Calculated properties

Compound & Case & Method & Remark & log₁₀ of the equilibrium fractional surface coverage of the undissociated molecule at 250 °C, reactions excluded \\
\hline
dried amorphous SiO$_2$ with 1.4 × 10¹⁴ free OH/cm² and strained, exposed surface Si & SnCl4 adsorbed, lateral cell area 1.45 nm², under 10 Pa of gas & transition-state theory on r2SCAN+rVV10 & not checked against measurements; one patch of a glass that a learned potential made; the slab has a lower form & -5.3 \\